First-principles data

[r²SCAN+rVV10] TlPrS2 (R-3m): mass density = 6.05 g/cm³, ΔE vs. competing phases = -5 meV per atom
[RPBE against the same mixture relaxed again] Tl2Ag2HfTe4 (P42/mcm, #132), compare: mixture: energy above the competing-phase mixture (RPBE) = -18 meV per atom
[r²SCANh] Ba3WO6 (P21/c, #14): formation energy per atom = -2.90 eV per atom
[r2SCAN meta-GGA] Mg3Ga2Te4O18 (R32), (10-14) surface (remark: may be polar): surface formation energy = 1.23 J m⁻²
[r2SCAN meta-GGA] HfTi2N3 (Pnma, #62): theoretical E_gap = 0.00 eV
[HSE06 hybrid DFT] Na2CdTe2 (Cmc21, #36): theoretical min. direct gap = 1.97 eV
[HSE06 hybrid DFT] La3Lu2Al3O12 (Ia-3d): formation energy per atom = -3.48 eV per atom
[r²SCAN+rVV10] BiMg3Al5Te9 (P1): elastic shear modulus = 17 GPa, Young modulus = 44 GPa
[r²SCAN+rVV10] Cs2CuP (Cmcm, #63): net spin moment = 0.00 μ_B/atom
[r²SCAN+rVV10] In8SeS5Cl6 (Cm, #8): mass density = 4.39 g/cm³, ΔE vs. competing phases = 84 meV per atom, cohesive energy (E_coh) = 3.28 eV per atom
[DFT (PBEsol)] Hf5Si3N(10-10) surface (P63/mcm, #193): surface formation energy = 2.29 J m⁻²
[r2SCAN meta-GGA] CdZnSeS (R3m, #160): formation energy per atom = -0.79 eV per atom
[r2SCAN meta-GGA] Ni2ZnGe3(2 0 1) surface (C2221, #20), no spin: surface formation energy = 1.19 J m⁻²
[r2SCAN meta-GGA] CoRhGa2 (P4/mmm, #123): bulk modulus B0 = 199 GPa
[r2SCAN meta-GGA] NaGeP (P63mc): bulk modulus B0 = 44 GPa
[HSE06 hybrid DFT] RbGaS2 (C2/c, #15): theoretical min. direct gap = 3.85 eV